DFT results

Crystal & Symmetry & Theory & Shear elastic modulus [GPa] & Elastic modulus (E) [GPa] \\
\hline
lutetium cobaltite perovskite & Pnma & r²SCAN & 114 & 294 \\